Simulation summary

Q: What does r2SCAN give for a Re dopant on a Cu site (Re(Cu)) in cuprite (copper(I) oxide)?
A: The shortest Re–O bond length, q = +1 is 2.03 Å, the Re off-site displacement, q = +1 is 0.01 Å, the shortest Re–O bond length, q = 0 is 2.04 Å, the Re off-site displacement, q = 0 is 0.01 Å, the shortest Re–O bond length, q = -1 is 2.04 Å and the Re off-site displacement, q = -1 is 0.36 Å.